We ran DFT-PBEsol on tetragonal BaIrSi3 [I4mm, no. 107] (compare: mixture) and found that its PBEsol equilibrium volume is 18.89 Å³/atom and its PBEsol formation energy is -0.616 eV per atom.

When monoclinic pentavanadium octasulfide [C2/m, no. 12] (compare: elements) is calculated with DFT-PBEsol, the PBEsol equilibrium volume is 15.45 Å³/atom, the PBEsol formation energy is -1.051 eV per atom and the largest magnetic moment on any atom in GGA-PBEsol is 1.24 μB.